Simulation summary

r2SCAN+rVV10 with HSE06 band edges run on C2/m Ni3Sn4(100) on R-3c Ga2O3(01-12) (remark: this method failed a lab check: a barrier's change between two metals on one substrate) finished: electron barrier = 1.03 eV, hole barrier = 3.60 eV
r2SCAN+rVV10 with HSE06 band edges run on NbGa3(112) [I4/mmm] contact to bismuth oxide (010) [P21/c] (remark: this method failed a lab check: a barrier's change between two metals on one substrate) finished: electron barrier = 0.759 eV, hole barrier = 2.30 eV
r2SCAN+rVV10 with HSE06 band edges run on molybdenum diphosphide (010) [Cmc21] contact to Ca4Sb2O(001) [I4/mmm] (remark: this method failed a lab check: a barrier's change between two metals on one substrate) finished: electron barrier = 1.04 eV, hole barrier = 0.327 eV
r2SCAN+rVV10 with HSE06 band edges run on NbRh3(100) [Pm-3m] contact to cadmium fluoride (111) [Fm-3m], fit 3 (remark: this method failed a lab check: a barrier's change between two metals on one substrate) finished: electron barrier = 0.701 eV, hole barrier = 4.52 eV
r2SCAN+rVV10 with HSE06 band edges run on zirconium(10-11) [P63/mmc] contact to arsenic triselenide (010) [P21/c] (remark: this method failed a lab check: a barrier's change between two metals on one substrate) finished: electron barrier = 1.17 eV, hole barrier = 0.796 eV
r2SCAN+rVV10 with HSE06 band edges run on Fm-3m Au(100) on P21/c ZrO2(110) (remark: this method failed a lab check: a barrier's change between two metals on one substrate) finished: electron barrier = 2.46 eV, hole barrier = 2.74 eV; vs observed: Au on ZrO2: Schottky barrier for electrons = 3.5 eV (ALD film on (100) Si, internal photoemission)
r2SCAN+rVV10 with HSE06 band edges run on CoGa(110) [Pm-3m] contact to lanthanum oxide (01-11) [P-3m1] (remark: this method failed a lab check: a barrier's change between two metals on one substrate) finished: electron barrier = 2.67 eV, hole barrier = 2.60 eV
r2SCAN+rVV10 with HSE06 band edges run on nickel antimonide (10-11) [P63/mmc] contact to zinc selenide (100) [F-43m] (remark: this method failed a lab check: a barrier's change between two metals on one substrate) finished: electron barrier = 1.25 eV, hole barrier = 1.09 eV
r2SCAN+rVV10 with HSE06 band edges run on 1L gallium telluride on a palladium(111) electrode (remark: this method failed a lab check: a barrier's change between two contacts, against spectra) finished: electron barrier = 0.962 eV, hole barrier = 1.16 eV
r2SCAN+rVV10 with HSE06 band edges run on zirconium(10-10) [P63/mmc] contact to indium oxide (100) [Ia-3] (remark: this method failed a lab check: a barrier's change between two metals on one substrate) finished: electron barrier = -0.677 eV, hole barrier = 3.28 eV
r2SCAN+rVV10 with HSE06 band edges run on vanadium diboride (10-11) [P6/mmm] contact to CaTa4O11(10-12) [P6322] (remark: this method failed a lab check: a barrier's change between two metals on one substrate) finished: electron barrier = 1.44 eV, hole barrier = 3.52 eV
r2SCAN+rVV10 with HSE06 band edges run on Fm-3m HfB12(111) on C2/c ZnSiO3(100) (remark: this method failed a lab check: a barrier's change between two metals on one substrate) finished: electron barrier = 1.44 eV, hole barrier = 4.11 eV